Task: estimate the DD-r²SCANH result for Mn2SnSe4 (I-42m) (lattice fixed to that of Mn2GeSe4).
Answer: computed Eg^dir 1.567 eV and largest on-site spin moment 4.237 μ_B

Task: estimate the DFT (PBEsol) result for CdAlBr5 (Immm).
Answer: computed Eg^dir 0.204 eV

Q: What does HSE06+D3 give for C6F4I2 (P21/c) (at 1.5 GPa)?
A: The computed Eg^dir is 4.037 eV.

Task: estimate the HSE06 hybrid DFT result for LaSnO2Br (I4mm).
Answer: computed Eg^dir 3.595 eV

Q: What does HSE06 hybrid DFT give for Cu2C2N2SeO (P3m1)?
A: The computed Eg^dir is 0.809 eV.

Task: estimate the DFT-LDA result for α-tetrathiafulvalene (C6H4S4) (ε_biax = +1.5% in the (001) plane).
Answer: computed Eg^dir 1.207 eV

Task: estimate the HSE06+D3(BJ) result for C51H33Cl3O4S4 (P1) (2 GPa) (remark: doubtful: the cell isn't fully relaxed).
Answer: computed Eg^dir 3.405 eV and directionally averaged hole effective mass (harmonic mean) 3.664 m₀

Task: estimate the r²SCAN+SOC result for C3H9Br2IS (C2/c) (at 2 GPa).
Answer: computed Eg^dir 2.335 eV

Q: What does HSE06+D3 give for C14H8Se2 (P2_1/c)?
A: The computed Eg^dir is 3.216 eV.

Q: What does GW (G0W0@HSE06) give for InSb3S2Te4 (Pm) (+2% biaxial strain in the (001) plane)?
A: The computed Eg^dir is 1.057 eV.

Q: What does DFT (PBEsol) give for La4NiO8 (Cmmm) (-0.5% [001] uniaxial strain) (remark: doubtful: the cell may not be fully relaxed)?
A: The computed Eg^dir is 0.678 eV.

Task: estimate the DFT (PBEsol) result for ZrSeTe (I2_12_12_1).
Answer: computed Eg^dir 1.260 eV

Q: What does HSE03 give for Mg2SnGeP4 (I-4)?
A: The computed Eg^dir is 2.111 eV and the directionally averaged hole effective mass (harmonic mean) is 0.331 m₀.

Task: estimate the HSE06 hybrid DFT result for Ca2GaNbO6 (I4/m) (lattice fixed to that of Sr2GaNbO6).
Answer: computed Eg^dir 5.126 eV

Q: What does DFT-LDA give for CsBrI6 (R-3m)?
A: The computed Eg^dir is 0.773 eV.

Task: estimate the TPSSh result for C6F8O4 (P-1).
Answer: computed Eg^dir 4.085 eV

Task: estimate the TASK result for KHF2 (potassium bifluoride) (P6_3/mmc) (lattice fixed to that of TlHF2).
Answer: computed Eg^dir 10.15 eV

Q: What does HSE06 hybrid DFT give for Bi3SbV4O16 (P2) (ε_biax = +1.6% in the (100) plane)?
A: The computed Eg^dir is 3.062 eV.

Q: What does N12-SX give for Ag2ZnSnSeTe3 (Cm)?
A: The computed Eg^dir is 0.305 eV.

Task: estimate the DFT (PBEsol) result for chalcopyrite silver aluminum selenide (+0.8% [110] uniaxial strain).
Answer: computed Eg^dir 1.072 eV
When unstrained AgAlSe2 (chalcopyrite, I-42d) is measured, the band gap is 2.55 eV.

Q: What does DFT-LDA give for calcium metagermanate wollastonite (P-1) (ε_biax = +1.6% in the (001) plane)?
A: The computed Eg^dir is 3.474 eV.

Q: What does B3PW91 give for In2O3 (indium oxide) (C2/m) (15 GPa)?
A: The computed Eg^dir is 2.934 eV.
Experiment gives In2O3 (cubic, Ia-3) at ambient pressure a band gap of 2.8 eV (direct).

Task: estimate the GW (G0W0@r²SCAN) result for BaCaTi2O6 (Pmm2) (ε_biax = +2.4% in the (100) plane, all other strains zero).
Answer: computed Eg^dir 4.663 eV

Task: estimate the HSE06 hybrid DFT result for CsRbK2Pt2Te4 (C2).
Answer: computed Eg^dir 2.148 eV

Q: What does TASK give for Bi2SSe2 (C2/m)?
A: The computed Eg^dir is 1.391 eV.

Q: What does GW (G0W0@r²SCAN) give for LiNCO (R3m)?
A: The computed Eg^dir is 8.280 eV.

Q: What does mBEEF give for La5ScP6 (C2/m)?
A: The computed Eg^dir is 0.558 eV.

Q: What does HSE06 hybrid DFT give for MgZn3SeTe3 (Amm2)?
A: The computed Eg^dir is 1.607 eV.

Task: estimate the DFT (PBEsol) result for Pb4Mg2Se5Te (P-3m1) (lattice fixed to that of Pb4Cd2Se5Te).
Answer: computed Eg^dir 0.291 eV

Q: What does WC give for GaBiSe2 (R-3m) (lattice fixed to that of GaBiTe2) (remark: doubtful: the gap is so narrow that the bands may be crossed or inverted)?
A: The computed Eg^dir is 0.060 eV.

Task: estimate the HSE06 hybrid DFT result for SnPb5Se5Te (P2/m) (3 GPa) (remark: doubtful: the gap is so narrow that the bands may be crossed or inverted).
Answer: computed Eg^dir 0.129 eV

Task: estimate the HSE06 hybrid DFT result for Sc3Y2Ga2N7 (R3m) (ε_biax = +2.4% in the (0001) plane).
Answer: computed Eg^dir 2.348 eV